Calculated properties

Formula, Space group, Case, Functional, Result
tetragonal ordered Mg0.2Cd0.8O, I-4m2, -, PBEsol, volume 15.3 Å³/atom
rhombohedral ScInGa2O6, R3, (0001)-plane biaxial strain: +0.75%, PBEsol, electron effective mass 0.28 m_e